First-principles data

Q: What does DFT-r2SCAN give for trigonal Cu6GaY2 (P-3m1) (remark: metallic, and in good metals electrons carry most of the heat)?
A: The bulk over shear modulus is 3.62, the longitudinal sound speed is 4.44 km/s, the transverse sound speed is 1.99 km/s, the mean sound speed is 2.25 km/s, the Debye temperature is 267 K and the minimum lattice thermal conductivity is 0.74 W/(m K).

Task: estimate the DFT-r2SCAN result for LaCuAsF (P4/nmm) (remark: metallic, and in good metals electrons carry most of the heat).
Answer: bulk over shear modulus 1.93, longitudinal sound speed 4.97 km/s, transverse sound speed 2.75 km/s, mean sound speed 3.07 km/s, Debye temperature 352 K and minimum lattice thermal conductivity 0.87 W/(m K)

Q: What does DFT-r2SCAN give for orthorhombic F2Mg2O3Se (Pnma)?
A: The bulk over shear modulus is 1.46, the longitudinal sound speed is 6.29 km/s, the transverse sound speed is 3.76 km/s, the mean sound speed is 4.16 km/s, the Debye temperature is 545 K and the minimum lattice thermal conductivity is 1.5 W/(m K).

Task: estimate the DFT-r2SCAN result for triclinic CaO10Si3Y2 (P-1).
Answer: bulk over shear modulus 2.10, longitudinal sound speed 6.40 km/s, transverse sound speed 3.46 km/s, mean sound speed 3.86 km/s, Debye temperature 495 K and minimum lattice thermal conductivity 1.4 W/(m K)

Task: estimate the DFT-r2SCAN result for Ba3Zn4Al4 (I-43m) (remark: metallic, and in good metals electrons carry most of the heat).
Answer: bulk over shear modulus 1.54, longitudinal sound speed 4.12 km/s, transverse sound speed 2.43 km/s, mean sound speed 2.69 km/s, Debye temperature 273 K and minimum lattice thermal conductivity 0.58 W/(m K)

Task: estimate the DFT-r2SCAN result for tetragonal NiPt3Si4Sr2 (P-4m2) (remark: metallic, and in good metals electrons carry most of the heat).
Answer: bulk over shear modulus 2.53, longitudinal sound speed 4.59 km/s, transverse sound speed 2.34 km/s, mean sound speed 2.62 km/s, Debye temperature 298 K and minimum lattice thermal conductivity 0.75 W/(m K)

Task: estimate the r2SCAN+rVV10 result for orthorhombic Br5K2NORu (Pnma).
Answer: bulk over shear modulus 2.34, longitudinal sound speed 2.72 km/s, transverse sound speed 1.42 km/s, mean sound speed 1.58 km/s, Debye temperature 158 K and minimum lattice thermal conductivity 0.35 W/(m K)

Q: What does DFT-r2SCAN give for cubic CoGaIrZr (F-43m) (remark: metallic, and in good metals electrons carry most of the heat)?
A: The bulk over shear modulus is 2.71, the longitudinal sound speed is 4.98 km/s, the transverse sound speed is 2.47 km/s, the mean sound speed is 2.78 km/s, the Debye temperature is 334 K and the minimum lattice thermal conductivity is 0.90 W/(m K).

Task: estimate the DFT-r2SCAN result for tetragonal Al12Ca (I4/mmm) (remark: metallic, and in good metals electrons carry most of the heat).
Answer: bulk over shear modulus 2.42, longitudinal sound speed 6.77 km/s, transverse sound speed 3.49 km/s, mean sound speed 3.91 km/s, Debye temperature 447 K and minimum lattice thermal conductivity 1.1 W/(m K)

Q: What does DFT-r2SCAN give for triclinic Ca3GeO9Si2 (P-1)?
A: The bulk over shear modulus is 2.05, the longitudinal sound speed is 7.03 km/s, the transverse sound speed is 3.82 km/s, the mean sound speed is 4.27 km/s, the Debye temperature is 532 K and the minimum lattice thermal conductivity is 1.4 W/(m K).

Q: What does DFT-r2SCAN give for tetragonal Al4InRhSc (P4/mmm) (remark: metallic, and in good metals electrons carry most of the heat)?
A: The bulk over shear modulus is 1.67, the longitudinal sound speed is 6.17 km/s, the transverse sound speed is 3.56 km/s, the mean sound speed is 3.95 km/s, the Debye temperature is 451 K and the minimum lattice thermal conductivity is 1.1 W/(m K).

Q: What does r2SCAN+U+rVV10 give for monoclinic CoBr2·4H2O (P21/c)?
A: The bulk over shear modulus is 1.94, the longitudinal sound speed is 3.40 km/s, the transverse sound speed is 1.88 km/s, the mean sound speed is 2.10 km/s, the Debye temperature is 278 K and the minimum lattice thermal conductivity is 0.79 W/(m K).

Q: What does r2SCAN+rVV10 give for monoclinic Bi3La4N2 (C2/m) (remark: metallic, and in good metals electrons carry most of the heat)?
A: The bulk over shear modulus is 1.77, the longitudinal sound speed is 2.78 km/s, the transverse sound speed is 1.58 km/s, the mean sound speed is 1.75 km/s, the Debye temperature is 167 K and the minimum lattice thermal conductivity is 0.34 W/(m K).

Task: estimate the DFT-r2SCAN result for monoclinic P4Se3Y8 (C2/m) (remark: metallic, and in good metals electrons carry most of the heat).
Answer: bulk over shear modulus 1.54, longitudinal sound speed 5.55 km/s, transverse sound speed 3.27 km/s, mean sound speed 3.63 km/s, Debye temperature 372 K and minimum lattice thermal conductivity 0.80 W/(m K)

Q: What does DFT-r2SCAN give for tetragonal CaGe2PdRu (I-4m2) (remark: metallic, and in good metals electrons carry most of the heat)?
A: The bulk over shear modulus is 1.81, the longitudinal sound speed is 5.14 km/s, the transverse sound speed is 2.90 km/s, the mean sound speed is 3.22 km/s, the Debye temperature is 365 K and the minimum lattice thermal conductivity is 0.88 W/(m K).

Q: What does DFT-r2SCAN give for tetragonal GdZn12 (I4/mmm) (remark: metallic, and in good metals electrons carry most of the heat)?
A: The bulk over shear modulus is 1.50, the longitudinal sound speed is 4.74 km/s, the transverse sound speed is 2.81 km/s, the mean sound speed is 3.12 km/s, the Debye temperature is 375 K and the minimum lattice thermal conductivity is 0.94 W/(m K).

Q: What does DFT-r2SCAN give for trigonal AlCa2Zn6 (P-3m1) (remark: metallic, and in good metals electrons carry most of the heat)?
A: The bulk over shear modulus is 4.69, the longitudinal sound speed is 4.01 km/s, the transverse sound speed is 1.63 km/s, the mean sound speed is 1.85 km/s, the Debye temperature is 208 K and the minimum lattice thermal conductivity is 0.58 W/(m K).

Task: estimate the DFT-r2SCAN result for hexagonal BeCrDy3S7 (P63).
Answer: bulk over shear modulus 1.45, longitudinal sound speed 4.71 km/s, transverse sound speed 2.82 km/s, mean sound speed 3.12 km/s, Debye temperature 343 K and minimum lattice thermal conductivity 0.79 W/(m K)

Q: What does r2SCAN+rVV10 give for orthorhombic Ba6S4Sb (Cmcm) (remark: metallic, and in good metals electrons carry most of the heat)?
A: The bulk over shear modulus is 1.81, the longitudinal sound speed is 3.73 km/s, the transverse sound speed is 2.10 km/s, the mean sound speed is 2.34 km/s, the Debye temperature is 211 K and the minimum lattice thermal conductivity is 0.40 W/(m K).

Q: What does DFT-r2SCAN give for Y10Ga3Sb3 (P-62m) (remark: metallic, and in good metals electrons carry most of the heat)?
A: The bulk over shear modulus is 1.44, the longitudinal sound speed is 4.77 km/s, the transverse sound speed is 2.87 km/s, the mean sound speed is 3.17 km/s, the Debye temperature is 314 K and the minimum lattice thermal conductivity is 0.65 W/(m K).

Task: estimate the DFT-r2SCAN result for cubic Be17Ru3 (Im-3) (remark: metallic, and in good metals electrons carry most of the heat).
Answer: bulk over shear modulus 1.26, longitudinal sound speed 8.80 km/s, transverse sound speed 5.47 km/s, mean sound speed 6.03 km/s, Debye temperature 863 K and minimum lattice thermal conductivity 2.5 W/(m K)

Q: What does r2SCAN+U give for rhombohedral F3Fe?
A: The bulk over shear modulus is 0.66, the longitudinal sound speed is 4.52 km/s, the transverse sound speed is 3.20 km/s, the mean sound speed is 3.47 km/s, the Debye temperature is 441 K and the minimum lattice thermal conductivity is 1.1 W/(m K).

Q: What does DFT-r2SCAN give for triclinic B6Ba2O12Zn (P-1)?
A: The bulk over shear modulus is 2.07, the longitudinal sound speed is 4.46 km/s, the transverse sound speed is 2.42 km/s, the mean sound speed is 2.70 km/s, the Debye temperature is 348 K and the minimum lattice thermal conductivity is 0.97 W/(m K).

Task: estimate the r2SCAN+rVV10 result for triclinic C12H12N6O4 (P-1).
Answer: bulk over shear modulus 2.40, longitudinal sound speed 3.79 km/s, transverse sound speed 1.96 km/s, mean sound speed 2.19 km/s, Debye temperature 307 K and minimum lattice thermal conductivity 0.95 W/(m K)